Calculated properties

At the r2SCAN on HSE06 geometries level, a chromium dopant on a silicon site in beta-Si3N4 (charge 0, spin 1, about Cs symmetry, nucleus: N with 2 Si at 1.73 Å and 1 Cr at 1.79 Å, 1.79 Å from the atom with the most spin) shows an e²Qq/h (¹⁴N) of -1.10 MHz and an atomic spin population (Voronoi partitioning) of -0.024 electrons.